Computed values

Q: What does DFT-PBEsol give for H4PbNCl3 (R3) (at 12 GPa)?
A: The static permittivity is 8.9.